Q: What does PBEsol give for Sn substituting for Mo (site 1 of 2) in beta′-MoO3 (P21/c) (1 in 8) (remark: doubtful: the moment doesn't fit the electron count, so bands are partly filled on this k-mesh)?
A: The calculated widest DOS gap near the Fermi level EF is 1.130 eV and the calculated E_gap (HOMO-LUMO) is 0.000 eV.
In the lab, undoped MoO3 (Pnma) shows a band gap of 2.9 eV.

Q: What does optB88-vdW give for the D019 MoIr3 (0001) surface (4.4-Å-thick slab)?
A: The calculated E_gap is 0.00 eV.

Q: What does r2SCAN+SOC give for the Mo1 N4 Ta1 W2 (11-20) surface (P-6m2) (4.3-Å-thick slab)?
A: The DOS near EF (about ±0.2 eV) is 0.495 states/eV per atom.

Task: estimate the HSE06 result for RbZnInAs2 (C2/m).
Answer: calculated widest DOS gap near the Fermi level EF 1.011 eV and calculated E_gap (HOMO-LUMO) 1.011 eV